DFT results

negatively charged NV center in diamond at a strain of (−0.5%, −0.5%, −0.5%) by VASP (PBE) => spin-Hamiltonian parameter D 3041 MHz, E 0.496 MHz, ¹³C Fermi contact term at C1 98.3 MHz, electron–nuclear dipolar coupling b for the ¹³C nucleus at C1 26.6 MHz
VV⁰ with Sn at a back site in 3C-SiC strained by (−2%, −1.1%, −2%) by our DFT code (PBE, 216 sites) => spin-Hamiltonian parameter D 1112 MHz, E 52.4 MHz, ¹³C Fermi contact term at C1 97.4 MHz, electron–nuclear dipolar coupling b for the ¹³C nucleus at C1 17.8 MHz